DFT results

- Zn8Rh (I4/mmm), (100) surface plane, slab thickness = 8.2 Å: r²SCAN-L (remark: doubtful) DOS within ~0.2 eV of EF 0.329 states/eV per atom
- Cd3O2S (Cc), (010) surface plane, slab thickness = 17.0 Å: HSE06 valence band maximum below the vacuum level 6.56 eV
- Co7Rh (P-6m2), Ir atom occupying a Co lattice site (site 1 of 3), 1 out of 21: r²SCAN-L DOS within ~0.4 eV of EF 0.981 states/eV per atom, spin polarisation near the Fermi level -42.48 %, net spin magnetic moment per cell 36.57 μ_B, maximum spin magnetic moment on a single atom 1.748 μ_B
- RbAuSeS2 (C2/c), (110) surface, 10.9 Å film: HSE06 valence band maximum below the vacuum level 5.78 eV
- La2RuNi3As4 (C222), P substituting for As (site 2 of 3), 1 in 12: PBEsol substitution energy E_sub -0.46 eV
- Pd4Ni (I4/mmm): PBEsol (remark: doubtful: two programs disagree under PBEsol) DOS within ~0.2 eV of EF 1.638 states/eV per atom
- Co3Cu4Al (P3m1), Pt substituting for Co (site 2 of 3), 16.7% Pt: LDA DOS within ~0.4 eV of EF 0.757 states/eV per atom, spin polarisation near the Fermi level -49.65 %, net spin magnetic moment per cell 8.069 μ_B, maximum spin magnetic moment on a single atom 1.633 μ_B
- ZnMg2Ba3 (P4/mmm), neutral native Zn interstitial, 24 atoms/cell: r2SCAN DOS within ~0.4 eV of EF 0.844 states/eV per atom
- NiSc4CaO8 (R3m), neutral Ca vacancy, 56 atoms/cell: PBEsol net spin magnetic moment per cell 6 μ_B, maximum spin magnetic moment on a single atom 1.503 μ_B
- Rh2BaSb (R-3m): r2SCAN unit-cell edge length a 4.521 angstrom, c 16.77 angstrom, ρ 7.803 g cm⁻³, average nearest-neighbour interatomic distance 2.797 angstrom, shortest interatomic distance 2.649 angstrom
- Zr2Mo2SiGe (P21/m): OFR2 (remark: doubtful: it includes the strain energy of another functional's geometry) E_form -0.67 eV per atom
- SrCuCrS3 (P21/m): TM (remark: doubtful: it includes the strain energy of another functional's geometry) E_form -1.16 eV per atom